First-principles data

We ran DFT-PBEsol on a (110)-oriented Ta3In surface in P4/mmm (7.2 Å film) and found that its N(E) within ~0.2 eV of EF is 0.965 states/eV per atom. We ran DFT-r2SCAN on a Fe_Al center (next to 8 Al, 2 Nb and 2 Ta) in TaNbMoAl9 in Fmm2 (1 in 27) and found that its substitution energy is 0.30 eV. When RhNi2Al3 in P4/mmm is calculated with r2SCAN+rVV10, the N(E) within ~0.4 eV of EF is 0.400 states/eV per atom. We ran r2SCAN+rVV10 on a (110)-oriented CuZnAs surface in F-43m (6.1 Å film) and found that its computed bandgap energy is 0.00 eV. When a Sb_Te center (next to 3 Cd and 1 Zn) in CdZn4Se2Te3 in Cm (1 in 9) is calculated with DFT-PBEsol, the substitution energy is 1.30 eV. When a (10-11)-oriented IrRh4 surface in R-3m (6.9 Å film) is calculated with DFT-r2SCAN, the N(E) within ~0.2 eV of EF is 1.506 states/eV per atom. We ran DFT-PBEsol on a Zr_Hf center in HfVMn4 in F-43m (1 in 4) and found that its N(E) within ~0.4 eV of EF is 1.438 states/eV per atom, its spin polarization P close to the Fermi level is 7.54 %, its total magnetic moment per cell is 8.264 μ_B and its largest single-site spin moment (m_max) is 0.565 μ_B. We ran r2SCAN+D3(BJ) on the (11-20) surface of LiNbO2 in R3m (10.1 Å film) and found that its surface energy γ is 2.82 J/m2.